Simulation summary

Formula	Symmetry	Theory	Theoretical energy gap [eV]
intermetallic VCrGa	I4mm, tetragonal	DFT-HSE06	0.6
MoNi8	I4/mmm	DFT-r2SCAN	0.0
Al2GeO4F2	Pnma, orthorhombic	DFT-HSE06	6.5
SrNiP2O8	C2/m, monoclinic	DFT-HSE06	2.1